DFT results

RPBE at r²SCAN's lattice predicts that the Al–P complex (AlGe–PGe) in alpha-quartz germanium dioxide (charge 0, C1 symmetry, local vibrational mode: the highest of 12, mainly a stretch of O-P) (remark: its lab check passed, but had no case like this) has a harmonic wavenumber of 1132 cm-1.
PW6B95-D3(BJ)//ωB97X-D3(BJ) gives the gas-phase abstraction SiH(N(CH3)2)3 + F → Si(N(CH3)2)3 + HF a reaction enthalpy at 298 K of -171.6 kJ/mol.
PBEsol predicts that the band of the bend of IrH bonded to 9 Ir (the lower in wavenumber of 2 such; one mode per cell) at the reacting site before the step Br* + H* → HBr (earlier: HBr dissociates at a bond to H) on bare Ir(111) (1.0 nm² cell) (remark: such values missed their lab check in r2SCAN+rVV10) has a harmonic wavenumber of 385 cm-1.
r²SCAN-D4//ωB97X-D3(BJ) predicts that the gas-phase reaction MoH2Cp2 + Si(CH3)(OSiH3)3 → MoH2(CH3)Cp + Si(OSiH3)3(cyclo[CHCHCHCHCH]) (second reactant: a molecular model of a methyl; surface modeled: a low-k organosilicate) (remark: not checked against measurements) has a reaction enthalpy at 298 K of 295.8 kJ/mol.